Computed values

Calculations on Bi substituting for Nb in Ca5NbN4F2 (Amm2) (1 in 4) with r²SCAN (remark: doubtful: the cells may differ in a second way, such as a distortion that only some of them made, so their differences needn't come from the stated change) yield a near-Fermi-level density of states (DOS, window half-width ≈ 0.4 eV) of 0.135 states/eV per atom. Calculations on CoRu3Sc4 (100) (I4/mmm) (8.9 Å thick film) with PBEsol yield a calculated band gap of 0.0 eV.